{"formula": "Hg3Se2S", "sg": "Imm2", "xc": "PBEsol", "magnetic moment per atom [μ_B/atom]": 0.00}
{"formula": "rhombohedral Ac2Ni2Cl", "sg": "#166", "xc": "r2SCAN+rVV10", "remark": "the magnetic order is undecided", "magnetic moment per atom [μ_B/atom]": 0.07}
{"formula": "monoclinic NaY(PO4)F", "sg": "#12", "xc": "HSE06", "magnetic moment per atom [μ_B/atom]": 0.00}
{"formula": "orthorhombic AgNb2Se4", "sg": "#62", "xc": "r2SCAN", "magnetic moment per atom [μ_B/atom]": 0.00}
{"formula": "tetragonal LiBS2", "sg": "#122", "xc": "r2SCAN", "magnetic moment per atom [μ_B/atom]": 0.00}
{"formula": "triclinic Zr7V(P2O7)8", "sg": "#2", "xc": "PBE0", "remark": "the magnetic order is undecided", "magnetic moment per atom [μ_B/atom]": 0.01}
{"formula": "orthorhombic RbCa2As5", "sg": "#36", "xc": "r2SCAN+rVV10", "magnetic moment per atom [μ_B/atom]": 0.00}
{"formula": "monoclinic BiIn7V8O28", "sg": "#5", "xc": "r2SCAN", "remark": "the magnetic order is undecided", "magnetic moment per atom [μ_B/atom]": 0.18}
{"formula": "Bi7Ti16SbO44", "sg": "P1", "xc": "r2SCANh", "magnetic moment per atom [μ_B/atom]": 0.00}
{"formula": "Pb7InZr8O24", "sg": "P1", "xc": "B3LYP", "remark": "the magnetic order is undecided", "magnetic moment per atom [μ_B/atom]": 0.03}
{"formula": "triclinic Ga7Sn8WF40", "sg": "#2", "xc": "r2SCAN", "remark": "the magnetic order is undecided", "magnetic moment per atom [μ_B/atom]": 0.05}
{"formula": "PbNb6Te8", "sg": "P-3", "xc": "r2SCAN+rVV10", "magnetic moment per atom [μ_B/atom]": 0.00}